DFT results

- CSiO4 (space group I41md), P substituting for O (1-fold site), 1 in 16: r2SCAN cell parameter a 5.529 Å, c-axis lattice parameter 7.694 Å, ⟨d$_{NN}$⟩ at the dopant site 1.592 Å, relative change in volume per atom 3.620 %
- Ga$_{2}$SeS (space group #187), mercury replacing gallium (next to 1 Ga and 3 Se), on 1 of 16 sublattice sites: LDA (remark: doubtful: it includes the strain energy of another functional's geometry) energy of substitution 1.70 eV
- Sn$_{2}$CuAu (space group #187): MACE-MPA-0 (machine-learned potential) c$_{44}$ 23.56 GPa
- GaAlAsSb (space group P3m1): PBE formation energy -0.23 eV per atom
- MgCd2Zn3O6, (10-10) film, about 10 Å thick ({11-20} on the underlying hexagonal axes), with Cu for the outermost Cd: r2SCAN ionization potential 6.18 eV
- strontianite (SrCO$_{3}$), (001) surface, 8.4 Å slab: PBEsol+D3(BJ) (remark: doubtful) theoretical band gap 4.39 eV
- rhombohedral NbLiO$_{3}$ (space group #161): WC theoretical band gap 3.47 eV; vs measured: optical gap 3.78 eV (ferroelectric, direct, optical absorption)
- Al$_{3}$Ag (space group #12), (001) surface, 14.4 Å slab: PBE DOS within ~0.2 eV of E$_{F}$ 0.344 states/eV per atom
- Mo, substitutional iron dopant, doped with 12.5% iron: revPBE DOS within ~0.4 eV of E$_{F}$ 0.763 states/eV per atom, spin polarization ratio near the Fermi energy 8.60 %, total spin moment m$_{s}$ of the cell 2.135 Bohr magnetons, highest spin magnetic moment among all atomic sites 2.266 Bohr magnetons
- AlGaInSb$_{3}$ (space group #25), tellurium replacing antimony (site 4 of 6), on 1 of 12 sublattice sites: LDA (remark: doubtful: it includes the strain energy of another functional's geometry) energy of substitution 0.40 eV
- NbTaC$_{2}$ (space group #187), neutral tantalum monovacancy, 36-atom supercell: PBEsol mean radial shift ⟨Δr⟩ of the defect's first neighbours (negative if inward) 0.183 Å, displacement d$_{max}$ of the most displaced host atom 0.201 Å
- SnGeO$_{4}$ (space group #119), (100) surface, 3.9 Å slab: HSE06@PBE theoretical lowest direct bandgap 4.164 eV
- V$_{2}$Mn$_{2}$O$_{7}$ (space group #12), neutral manganese monovacancy, 33-atom supercell: HSE06 theoretical occupied-unoccupied gap 0.419 eV, total spin moment m$_{s}$ of the cell 23 Bohr magnetons, highest spin magnetic moment among all atomic sites 3.984 Bohr magnetons
- AgSbO$_{3}$ (space group #167): PBE ρ 7.394 g/cm³, mean nearest-neighbour distance 2.095 Å, cell parameter a 5.593 Å, avg. distance from Sb to its 6 NNs 2.042 Å
- V$_{4}$NbHf (space group #166): PBEsol theoretical band gap 0.00 eV
- BAl$_{3}$N$_{4}$ (space group #215), silicon replacing boron, on 1 of 4 sublattice sites: LDA cell parameter a 4.200 Å, doped-site bond distance d$_{avg}$, averaged over the 4 nearest neighbours 1.773 Å, relative change in volume per atom 2.296 %
- Sn$_{2}$GeSi (space group #156): GFN1-xTB (tight binding) bulk modulus 57 GPa
- Al$_{2}$SeS (space group #187): PBE+D3(BJ) theoretical largest spacing between adjacent energy levels near the Fermi level 1.183 eV, theoretical occupied-unoccupied gap 1.183 eV
- MgCsCl$_{3}$ (space group #194), (10$\bar{1}$0) surface, 12.5 Å slab: PBEsol surface energy σ 0.11 J/m^2
- Zn$_{2}$CdMg$_{2}$O$_{5}$ (space group #160), iron replacing zinc (site 2 of 2), doped with 25% iron: r2SCAN cell parameter a 3.269 Å, c-axis lattice parameter 41.03 Å, relative change in volume per atom 0.055 %
- Ru$_{2}$LuSi$_{2}$ (space group #139), (100) surface, 4.2 Å slab: r2SCAN work function 4.47 eV
- SnGeSeTe (space group Pm): HSE06@PBE theoretical lowest direct bandgap 0.983 eV
- ZnHgSSe (space group #160), (11$\bar{2}$0) surface, 8.1 Å slab: r2SCAN ionization potential 5.93 eV
- NbTaLi$_{2}$O$_{6}$ (space group #38): PBEsol average volume per atom 13.9 Å³ per atom